Relaxed structures from a DFT study of the Ga vacancy at the As core of the Frank partial of vacancy type in GaAs (F-43m)

They can include metastable forms and reference structures, such as a clean host or a free molecule. Learned potentials proposed many of the starting structures, and made any amorphous part.

The defect in the dipole's cell (As308Ga307, charge -3), relaxed in r2SCAN:
615
Lattice="21.3215 -21.2769 -1.8854 20.0624 21.2769 1.9412 0 0 16.0337" pbc="T T T"
Ga 24.009 -14.374 0.031
Ga 14.817 -7.379 0.043
Ga 7.865 -6.648 0.026
As 21.717 -5.313 0.044
As 14.832 -4.949 0.028
Ga 24.02 -4.553 0.045
Ga 17.175 -4.326 0.043
As 7.902 -4.202 0.01
Ga 3.352 -2.997 0.006
As 24.096 -2.114 0.03
As 17.223 -1.904 0.034
Ga 29.522 -1.665 0.032
Ga 19.535 -1.171 0.031
Ga 26.354 -1.217 0.018
As 3.472 -0.528 -0.001
As 37.714 -0.325 0.036
As 19.112 -18.33 0.078
Ga 21.509 -17.583 0.074
As 21.624 -15.12 0.054
Ga 16.965 -14.093 0.063
As 24.037 -11.898 0.054
As 17.027 -11.63 0.058
Ga 26.384 -11.093 0.06
Ga 19.38 -10.949 0.057
Ga 12.442 -10.402 0.058
As 26.328 -8.611 0.056
As 19.399 -8.497 0.052
As 12.454 -7.958 0.067
Ga 21.727 -7.763 0.054
Ga 28.531 -7.548 0.073
As 33.114 -7.308 0.085
Ga 35.319 -6.176 0.071
As 28.5 -5.15 0.055
Ga 30.548 -3.835 0.061
As 35.296 -3.668 0.061
Ga 10.257 -3.576 0.097
Ga 37.656 -2.814 0.052
Ga 12.512 -0.812 0.135
As 12.684 1.568 0.739
As 10.275 -1.29 0.871
As 13.924 7.71 1.829
Ga 27.559 -14.436 1.921
Ga 16.196 8.592 1.902
As 21.04 17.551 1.944
As 25.156 -15.17 2.049
As 8.974 -7.589 2.036
As 18.298 -5.182 2.05
As 4.478 -3.876 2.021
Ga 6.86 -3.199 2.012
As 20.675 -2.017 2.033
As 27.714 -1.924 2.046
Ga 22.983 -1.256 2.037
Ga 16.111 -1.081 2.048
As 6.994 -0.712 2.017
As 34.064 -0.269 2.034
Ga 4.705 0.248 2.016
Ga 38.959 0.469 2.038
Ga 31.867 1.016 2.02
As 22.968 1.175 2.021
As 16.221 1.327 2.015
Ga 25.275 1.953 2.02
Ga 18.485 2.11 2.012
As 4.914 2.72 1.979
Ga 7.301 3.533 1.969
As 32.153 3.494 2.008
Ga 34.543 4.047 2.012
As 25.28 4.36 2.002
As 18.471 4.54 1.976
Ga 27.628 4.93 2.002
Ga 13.701 5.284 1.993
Ga 20.769 5.305 1.984
As 7.589 5.99 1.952
As 34.664 6.529 1.999
As 27.717 7.36 1.987
As 20.816 7.743 1.963
Ga 30.1 7.867 1.992
Ga 23.134 8.474 1.975
As 30.132 10.318 1.984
As 23.182 10.913 1.966
As 16.325 11.049 1.952
Ga 11.782 11.52 1.998
Ga 25.523 11.593 1.973
Ga 18.622 11.867 1.957
As 25.561 14.03 1.966
As 18.644 14.327 1.951
Ga 20.98 15.096 1.954
As 22.673 -18.416 2.089
Ga 17.947 -17.478 2.082
As 18.085 -15.002 2.066
Ga 20.459 -14.28 2.06
As 20.519 -11.815 2.061
As 27.581 -11.85 2.053
As 13.565 -11.337 2.057
Ga 22.87 -11.065 2.055
Ga 15.921 -10.713 2.064
Ga 29.722 -10.503 2.129
As 22.871 -8.599 2.058
As 15.938 -8.263 2.059
As 29.759 -8.052 2.092
Ga 25.185 -7.786 2.058
Ga 18.287 -7.622 2.059
Ga 11.347 -7.04 2.083
Ga 31.896 -6.697 2.085
As 25.162 -5.326 2.053
As 11.362 -4.611 2.082
Ga 20.614 -4.458 2.051
Ga 27.403 -4.354 2.063
As 31.879 -4.192 2.072
Ga 13.741 -4.136 2.065
Ga 34.057 -2.884 2.059
As 13.78 -1.741 2.05
As 11.255 4.947 2.078
As 9.781 10.079 2.167
As 10.41 7.708 3.072
As 12.646 1.583 3.227
Ga 12.688 8.421 3.798
Ga 14.963 2.174 3.906
Ga 10.948 3.367 3.922
As 15.043 4.571 3.922
As 17.367 7.801 3.911
As 17.513 17.627 3.945
Ga 19.88 18.407 3.944
As 19.968 20.88 3.926
Ga 26.355 -11.081 4.039
Ga 7.871 -6.651 4.036
As 7.909 -4.19 4.026
Ga 3.338 -2.984 4.016
As 17.259 -1.9 4.044
Ga 29.521 -1.669 4.018
Ga 19.561 -1.165 4.038
Ga 12.656 -0.745 3.996
As 3.435 -0.508 4.008
As 37.705 -0.332 4.04
Ga 8.205 0.077 4.045
Ga 1.131 0.391 3.994
As 30.528 0.521 4.032
Ga 35.36 0.541 4.029
As 26.381 1.158 4.04
As 19.53 1.27 4.045
Ga 21.831 2.018 4.021
As 8.524 2.575 3.956
As 35.62 3.067 4.021
Ga 3.753 3.629 3.957
As 28.723 4.124 4.027
As 21.876 4.453 3.995
Ga 31.115 4.489 4.026
Ga 24.187 5.19 4.017
Ga 17.325 5.368 3.96
As 31.215 6.942 4.003
Ga 33.585 7.486 4.007
As 24.253 7.617 3.979
Ga 26.597 8.269 3.97
Ga 19.677 8.584 3.957
As 26.641 10.696 3.971
As 12.981 10.836 3.973
As 19.748 11.031 3.966
Ga 29.017 11.242 3.986
Ga 15.19 11.848 3.961
Ga 22.072 11.784 3.97
As 22.113 14.236 3.963
As 15.18 14.317 3.958
Ga 24.465 14.943 3.97
Ga 17.491 15.162 3.955
As 19.107 -18.333 4.092
Ga 21.502 -17.582 4.091
As 21.604 -15.119 4.074
Ga 23.976 -14.362 4.051
Ga 16.969 -14.102 4.073
As 24.018 -11.891 4.066
As 17.032 -11.638 4.067
Ga 19.388 -10.954 4.07
Ga 12.459 -10.421 4.064
As 26.319 -8.603 4.069
As 19.407 -8.501 4.065
As 12.479 -7.986 4.062
Ga 21.736 -7.769 4.067
Ga 28.521 -7.542 4.102
Ga 14.835 -7.381 4.081
As 33.086 -7.373 4.08
Ga 35.29 -6.21 4.07
As 21.724 -5.318 4.059
As 28.493 -5.146 4.081
As 14.857 -4.948 4.086
Ga 24.028 -4.562 4.065
Ga 17.197 -4.323 4.061
Ga 30.545 -3.838 4.083
Ga 10.287 -3.675 4.111
As 35.282 -3.69 4.058
Ga 37.642 -2.825 4.059
As 24.097 -2.121 4.051
Ga 26.353 -1.223 4.059
As 10.328 -1.249 4.693
Ga 28.598 1.837 4.79
Ga 9.609 7.607 5.484
As 7.435 6.167 5.847
As 13.879 7.58 5.799
Ga 7.396 3.61 5.931
Ga 13.823 5.124 5.948
Ga 16.162 8.529 5.901
Ga 11.71 11.422 5.944
Ga 27.545 -14.348 5.983
As 8.987 -7.588 6.041
As 4.475 -3.867 6.019
Ga 6.848 -3.182 6.022
As 13.812 -1.525 6.043
Ga 16.162 -1.011 6.032
As 6.917 -0.659 6.017
As 34.126 -0.305 6.046
Ga 4.663 0.323 5.995
Ga 31.928 0.891 6.034
As 22.922 1.166 6.026
As 15.992 1.398 6.029
Ga 25.199 1.918 6.03
Ga 18.332 2.126 6.018
As 4.958 2.807 5.959
As 32.151 3.427 6.019
Ga 34.53 4.035 6.026
As 25.313 4.345 6.009
As 18.443 4.553 5.985
Ga 27.648 5.062 6.008
Ga 20.752 5.294 5.993
As 34.666 6.517 6.015
As 27.703 7.456 5.994
As 20.819 7.736 5.956
Ga 30.103 7.882 6.001
Ga 23.138 8.476 5.976
As 9.599 10.085 5.978
As 30.144 10.327 5.992
As 23.189 10.914 5.975
As 16.299 10.999 5.96
Ga 25.535 11.575 5.982
Ga 18.6 11.846 5.97
As 25.57 14.021 5.974
As 18.631 14.311 5.961
Ga 20.97 15.089 5.963
As 21.029 17.548 5.953
As 22.699 -18.41 6.094
Ga 17.947 -17.477 6.095
As 25.17 -15.162 6.055
As 18.086 -14.999 6.085
Ga 20.46 -14.278 6.085
As 20.525 -11.813 6.082
As 27.538 -11.821 6.066
As 13.564 -11.334 6.078
Ga 22.878 -11.064 6.082
Ga 15.926 -10.734 6.075
Ga 29.717 -10.584 6.084
As 22.877 -8.599 6.081
As 15.951 -8.293 6.071
As 29.78 -8.115 6.094
Ga 25.196 -7.797 6.087
Ga 18.293 -7.629 6.072
Ga 11.373 -7.096 6.068
Ga 31.897 -6.724 6.082
As 25.168 -5.335 6.079
As 18.304 -5.191 6.065
As 11.408 -4.672 6.054
Ga 20.616 -4.465 6.064
Ga 27.417 -4.382 6.106
As 31.886 -4.212 6.082
Ga 13.731 -3.984 6.059
Ga 34.072 -2.911 6.066
As 20.663 -2.026 6.052
As 27.727 -1.946 6.078
Ga 22.97 -1.265 6.053
Ga 38.945 0.465 6.053
As 12.033 3.477 6.127
As 10.368 -1.206 7.264
Ga 28.596 1.833 7.264
As 10.653 6.924 7.612
Ga 12.788 8.227 7.849
Ga 8.318 0.176 7.892
Ga 10.686 4.396 7.933
As 17.394 7.798 7.909
Ga 19.698 8.585 7.949
As 12.889 10.702 7.934
Ga 15.117 11.78 7.949
As 19.96 20.88 7.947
Ga 7.879 -6.647 8.037
As 14.843 -4.946 8.04
As 7.922 -4.186 8.011
Ga 10.288 -3.621 7.956
Ga 3.355 -2.966 8.02
Ga 12.671 -0.597 8.041
As 3.472 -0.483 8.018
Ga 1.152 0.395 8.008
As 30.523 0.513 8.031
As 26.38 1.158 8.027
As 19.527 1.273 7.998
Ga 21.828 2.02 8.022
As 8.581 2.797 7.956
As 35.622 3.064 8.033
Ga 3.791 3.636 7.971
As 28.721 4.129 7.996
As 21.873 4.456 8.002
Ga 31.114 4.488 8.006
As 15.064 4.552 7.993
Ga 24.184 5.193 7.992
Ga 17.34 5.364 8.006
As 31.215 6.94 8.004
Ga 33.583 7.488 8.018
As 24.25 7.621 7.986
Ga 26.596 8.269 8.013
As 26.646 10.697 7.996
As 19.754 11.033 7.97
Ga 29.021 11.24 7.994
Ga 22.077 11.789 7.977
As 22.117 14.241 7.968
As 15.148 14.27 7.957
Ga 24.47 14.947 7.97
Ga 17.466 15.139 7.96
As 17.498 17.611 7.952
Ga 19.87 18.403 7.954
As 19.122 -18.331 8.097
Ga 21.522 -17.582 8.099
As 21.633 -15.119 8.089
Ga 24.018 -14.368 8.088
Ga 16.967 -14.095 8.089
As 24.037 -11.898 8.096
As 17.034 -11.632 8.087
Ga 26.378 -11.095 8.106
Ga 19.389 -10.95 8.087
Ga 12.446 -10.407 8.083
As 26.343 -8.621 8.101
As 19.406 -8.498 8.083
As 12.462 -7.961 8.094
Ga 21.735 -7.766 8.085
Ga 28.582 -7.631 8.144
Ga 14.825 -7.379 8.055
As 33.084 -7.42 8.074
Ga 35.285 -6.233 8.078
As 21.72 -5.316 8.076
As 28.531 -5.212 8.109
Ga 24.024 -4.561 8.08
Ga 17.184 -4.312 8.058
Ga 30.551 -3.851 8.092
As 35.282 -3.707 8.073
Ga 37.641 -2.834 8.07
As 24.089 -2.12 8.065
As 17.224 -1.887 8.054
Ga 29.52 -1.681 8.053
Ga 19.536 -1.162 8.051
Ga 26.345 -1.223 8.057
As 37.704 -0.338 8.063
Ga 35.36 0.537 8.06
Ga 14.905 2.146 8.143
As 12.56 1.743 8.817
Ga 9.468 7.542 9.645
As 7.108 -0.68 9.937
As 7.383 6.138 9.901
As 14.062 7.692 9.862
Ga 16.309 8.603 9.923
Ga 11.722 11.362 9.943
As 8.972 -7.58 10.049
Ga 13.717 -4.109 10.044
As 4.501 -3.855 10.019
Ga 6.888 -3.183 10.007
As 13.712 -1.714 10.003
Ga 16.063 -1.057 10.049
Ga 4.793 0.29 9.988
Ga 31.866 1.009 10.039
As 22.96 1.18 10.032
As 16.221 1.345 10.027
Ga 25.268 1.959 10.034
Ga 18.487 2.111 10.027
As 4.978 2.791 9.989
As 32.153 3.489 10.026
Ga 7.402 3.56 9.97
Ga 34.542 4.044 10.034
As 25.272 4.365 10.016
As 18.475 4.544 10.012
Ga 27.623 4.929 10.018
Ga 13.97 5.289 10.023
Ga 20.773 5.308 10.01
As 34.666 6.526 10.027
As 27.716 7.359 10.003
As 20.818 7.746 9.968
Ga 30.099 7.864 10.008
Ga 23.137 8.479 9.985
As 9.597 10.002 9.953
As 30.136 10.315 10.001
As 23.193 10.919 9.982
As 16.311 11.048 9.956
Ga 25.534 11.598 9.988
Ga 18.615 11.874 9.968
As 25.574 14.04 9.976
As 18.642 14.331 9.965
Ga 20.983 15.104 9.97
As 21.044 17.562 9.958
As 22.707 -18.417 10.105
Ga 17.951 -17.48 10.099
As 25.205 -15.189 10.099
As 18.091 -15.003 10.09
Ga 27.604 -14.417 10.097
Ga 20.467 -14.282 10.092
As 27.575 -11.889 10.135
As 20.529 -11.816 10.091
As 13.56 -11.324 10.087
Ga 22.883 -11.067 10.102
Ga 15.916 -10.705 10.082
As 22.882 -8.602 10.09
As 15.929 -8.254 10.08
Ga 25.202 -7.801 10.103
Ga 18.278 -7.613 10.079
Ga 11.323 -6.964 10.062
Ga 31.911 -6.764 10.086
As 25.171 -5.339 10.085
As 18.283 -5.172 10.073
As 11.32 -4.503 10.055
Ga 20.6 -4.451 10.071
Ga 27.424 -4.393 10.099
As 31.895 -4.245 10.081
Ga 34.059 -2.906 10.069
As 20.651 -2.01 10.062
As 27.711 -1.953 10.073
Ga 22.962 -1.25 10.06
As 34.06 -0.281 10.052
Ga 38.965 0.468 10.058
Ga 29.812 -10.784 10.157
As 29.842 -8.26 10.155
As 11.565 4.744 10.325
As 12.74 1.486 11.334
As 10.86 6.823 11.502
Ga 12.875 8.292 11.864
Ga 7.87 -6.64 12.049
As 7.909 -4.188 12.027
Ga 3.367 -2.979 12.024
Ga 29.524 -1.685 12.026
Ga 12.532 -0.839 11.98
As 3.521 -0.505 11.998
Ga 8.352 -0.011 11.973
Ga 1.192 0.386 12.001
As 30.526 0.51 12.047
Ga 35.362 0.538 12.044
As 26.377 1.16 12.048
Ga 21.831 2.02 12.038
Ga 15.013 2.15 11.965
As 8.549 2.515 11.962
As 35.623 3.064 12.038
Ga 3.799 3.605 12.006
As 28.722 4.123 12.041
As 21.877 4.456 12.02
Ga 31.114 4.49 12.04
As 15.069 4.55 12.048
Ga 24.188 5.195 12.036
Ga 17.355 5.365 12.022
As 31.212 6.944 12.02
Ga 33.58 7.495 12.029
As 24.251 7.623 11.995
As 17.415 7.801 11.952
Ga 26.596 8.274 11.985
Ga 19.715 8.589 11.978
As 12.889 10.749 11.973
As 26.646 10.703 11.987
As 19.755 11.039 11.974
Ga 29.023 11.248 11.999
Ga 15.133 11.791 11.961
Ga 22.079 11.795 11.982
As 22.126 14.248 11.974
As 15.156 14.277 11.968
Ga 24.481 14.957 11.981
Ga 17.475 15.143 11.968
As 17.509 17.614 11.959
Ga 19.881 18.404 11.961
As 19.977 20.88 11.954
As 19.119 -18.33 12.104
Ga 21.517 -17.588 12.107
As 21.631 -15.124 12.094
Ga 24.016 -14.379 12.105
Ga 16.964 -14.098 12.088
As 24.049 -11.904 12.105
As 17.026 -11.633 12.083
Ga 26.398 -11.105 12.148
Ga 19.38 -10.95 12.087
Ga 12.441 -10.365 12.075
As 26.35 -8.628 12.109
As 19.398 -8.497 12.08
As 12.441 -7.912 12.073
Ga 21.726 -7.764 12.083
Ga 28.592 -7.639 12.144
Ga 14.808 -7.352 12.089
As 33.11 -7.329 12.103
Ga 35.316 -6.188 12.088
As 21.713 -5.314 12.072
As 28.538 -5.22 12.096
As 14.811 -4.918 12.093
Ga 24.016 -4.556 12.076
Ga 17.159 -4.309 12.075
Ga 30.557 -3.854 12.082
As 35.295 -3.678 12.073
Ga 10.257 -3.541 12.117
Ga 37.655 -2.819 12.075
As 24.086 -2.116 12.062
As 17.184 -1.884 12.071
Ga 19.507 -1.163 12.059
Ga 26.343 -1.221 12.063
As 37.712 -0.328 12.058
As 19.531 1.271 12.06
Ga 11.002 3.075 12.06
As 10.31 -1.225 12.769
Ga 28.597 1.833 12.799
Ga 10.003 6.245 13.766
As 7.494 5.89 13.931
As 13.992 7.651 13.918
As 4.483 -3.875 14.035
Ga 6.864 -3.195 14.033
As 7.027 -0.712 14.012
Ga 4.743 0.234 14.037
Ga 31.927 0.893 14.045
As 22.923 1.169 14.041
Ga 25.2 1.921 14.04
Ga 18.358 2.115 14.046
As 4.963 2.711 14.006
Ga 7.398 3.399 14.002
As 32.15 3.429 14.032
Ga 34.528 4.036 14.039
As 25.318 4.349 14.023
As 18.455 4.545 14.036
Ga 27.652 5.067 14.022
Ga 13.82 5.225 14.036
Ga 20.763 5.295 14.025
As 34.662 6.52 14.03
As 27.703 7.462 14.009
As 20.827 7.737 13.989
Ga 30.103 7.891 14.016
Ga 23.144 8.478 13.999
Ga 16.257 8.567 13.953
As 30.139 10.338 14.01
As 23.188 10.917 13.99
As 16.306 11.03 13.968
Ga 11.802 11.501 14.017
Ga 25.534 11.58 13.997
Ga 18.609 11.864 13.973
As 25.57 14.025 13.988
As 18.642 14.326 13.973
Ga 20.983 15.099 13.976
As 21.051 17.558 13.964
As 22.697 -18.421 14.11
Ga 17.947 -17.477 14.105
As 25.239 -15.192 14.077
As 18.083 -14.999 14.093
Ga 20.457 -14.281 14.09
As 27.624 -11.921 14.127
As 20.521 -11.814 14.09
As 13.552 -11.315 14.08
Ga 22.872 -11.062 14.094
Ga 15.915 -10.721 14.085
As 22.872 -8.597 14.086
As 15.933 -8.278 14.078
Ga 25.188 -7.786 14.091
As 8.978 -7.576 14.06
Ga 18.277 -7.622 14.081
Ga 11.348 -7.005 14.104
Ga 31.899 -6.716 14.116
As 25.166 -5.326 14.077
As 18.284 -5.185 14.071
As 11.335 -4.574 14.11
Ga 20.599 -4.462 14.073
Ga 27.416 -4.371 14.072
As 31.89 -4.203 14.092
Ga 13.68 -3.986 14.094
Ga 34.077 -2.905 14.082
As 20.647 -2.024 14.058
As 27.733 -1.938 14.055
As 13.691 -1.542 14.085
Ga 22.957 -1.261 14.06
Ga 16.062 -1.045 14.09
As 34.126 -0.302 14.06
Ga 38.968 0.47 14.06
As 16.026 1.37 14.064
As 11.494 4.299 14.132
As 9.799 10.047 14.138
Ga 27.702 -14.498 14.15
Ga 29.824 -10.71 14.245
As 29.83 -8.184 14.172
Ga 28.596 1.841 15.273
As 10.341 7.996 15.423
Ga 12.752 8.459 15.831
As 19.991 20.884 15.948
Ga 8.346 -0.03 16.033
Ga 1.167 0.385 16.019
As 30.524 0.527 16.044
As 26.382 1.164 16.036
As 19.54 1.263 16.027
Ga 21.838 2.016 16.045
As 35.622 3.066 16.044
Ga 3.788 3.607 16
As 28.723 4.135 16.01
As 21.888 4.451 16.024
Ga 31.115 4.492 16.02
Ga 24.196 5.192 16.011
Ga 17.301 5.372 16.025
As 31.212 6.946 16.019
Ga 33.578 7.502 16.026
As 24.253 7.62 16.009
As 17.401 7.804 15.969
Ga 26.598 8.273 16.031
Ga 19.703 8.587 15.985
As 26.643 10.702 16.014
As 12.986 10.875 16.013
As 19.749 11.035 15.982
Ga 29.018 11.254 16.012
Ga 22.072 11.788 15.991
Ga 15.2 11.865 15.983
As 22.116 14.239 15.984
As 15.186 14.333 15.981
Ga 24.469 14.945 15.988
Ga 17.499 15.171 15.978
As 17.521 17.635 15.968
Ga 19.893 18.411 15.967
Ga 35.365 0.541 16.07
Ga 14.986 2.184 16.143
As 8.511 2.498 16.058
As 14.998 4.579 16.062
Ga 10.898 3.297 16.315
